Computed values

Within r²SCAN with HSE06's shift, glassy Sn₀.₅₆Zn₀.₂₉W₀.₁₅O₁.₈₆ (remark: a learned potential made the glass) is found to have a theoretical Eg (Tauc) of 3.14 eV and an index of refraction at 633 nm of 2.063.

amorphous Al67Li20Ti13 oxide was studied in r²SCAN with HSE06's shift (remark: a learned potential made the glass), where its theoretical Eg (Tauc) equals 4.60 eV and its index of refraction at 633 nm equals 1.755.

Within hybrid DFT (HSE06), glassy Si₀.₅₇Ta₀.₂₃Al₀.₂O₂.₀₁₅ (remark: a learned potential made the glass) is found to have a theoretical energy gap including band tails of 4.95 eV.

amorphous Ge31As27Se42 was studied in r²SCAN+D3 (remark: a learned potential made the glass), where its ΔEf equals -0.0638 eV per atom.

Within r²SCAN+rVV10, glassy Nb₀.₇Ti₀.₁₆Si₀.₁₄O₂.₃₅ (remark: a learned potential made the glass) is found to have a density (d) of 3.856 g/cm^3, a modulus of elasticity in tension of 70.0 GPa, a mean cation coordination number of 5.23, an average bond length of 1.900 angstrom and an energy of formation of -2.91 eV per atom.

glassy TiO₂ was studied in r²SCAN with HSE06's shift (remark: a learned potential made the glass), where its theoretical Eg (Tauc) equals 3.94 eV and its index of refraction at 633 nm equals 2.464.

glassy Ge₀.₃₁Sb₀.₁₁Te₀.₁₅₁Se₀.₄₂₉ was studied in hybrid DFT (HSE06) (remark: a learned potential made the glass), where its theoretical bandgap without tail states equals 1.76 eV.

Within r²SCAN with HSE06's shift, glassy Zr₀.₅₈Si₀.₂₅Nb₀.₁₇O₂.₀₈₅ (remark: a learned potential made the glass) is found to have a theoretical Eg (Tauc) of 4.58 eV and an index of refraction at 633 nm of 2.057.

Within r²SCAN+rVV10, amorphous Sn63Ga14Zn14Hf9 oxide (remark: a learned potential made the glass) is found to have a density (d) of 6.682 g/cm^3, a modulus of elasticity in tension of 128 GPa, a mean cation coordination number of 5.61, an average bond length of 2.046 angstrom and an energy of formation of -1.96 eV per atom.

glassy Sn₀.₅₅Ga₀.₂₂In₀.₁₂Si₀.₁₁O₁.₈₃ was studied in r²SCAN with HSE06's shift (remark: a learned potential made the glass), where its index of refraction at 633 nm equals 1.988.

Within r²SCAN with HSE06's shift, glassy Zn₀.₄₁Sn₀.₃₂Ga₀.₂₇O₁.₄₅₅ (remark: a learned potential made the glass) is found to have an index of refraction at 633 nm of 2.011.

glassy Hf₀.₆₄Si₀.₁Zr₀.₀₉Te₀.₁₇O₂ was studied in r²SCAN+rVV10 (remark: a learned potential made the glass), where its density (d) equals 7.566 g/cm^3, its modulus of elasticity in tension equals 109 GPa, its mean cation coordination number equals 5.76, its average bond length equals 2.060 angstrom and its energy of formation equals -3.18 eV per atom.

Within r²SCAN+rVV10, glassy In₀.₅₂Si₀.₂₆Sn₀.₁₂Zn₀.₁O₁.₆₄ (remark: a learned potential made the glass) is found to have a density (d) of 5.563 g/cm^3, a modulus of elasticity in tension of 99.9 GPa, a mean cation coordination number of 5.10, an average bond length of 2.024 angstrom and an energy of formation of -2.10 eV per atom.

amorphous Si60B23Y17 oxide was studied in r²SCAN+rVV10 (remark: a learned potential made the glass), where its density (d) equals 2.717 g/cm^3, its modulus of elasticity in tension equals 53.7 GPa, its mean cation coordination number equals 4.09, its average bond length equals 1.748 angstrom and its energy of formation equals -3.00 eV per atom.

Within r²SCAN+rVV10, glassy Ag₀.₁₇Se₀.₈₃ (remark: a learned potential made the glass) is found to have a density (d) of 5.248 g/cm^3, a modulus of elasticity in tension of 21.2 GPa, a CN_avg of 3.00, an average bond length of 2.547 angstrom and an energy of formation of 0.0730 eV per atom.

glassy W₀.₂₁Te₀.₇₉O₂.₂₁ was studied in r²SCAN+rVV10 (remark: a learned potential made the glass), where its density (d) equals 5.869 g/cm^3, its modulus of elasticity in tension equals 44.1 GPa, its mean cation coordination number equals 4.36, its average bond length equals 1.943 angstrom and its energy of formation equals -1.39 eV per atom.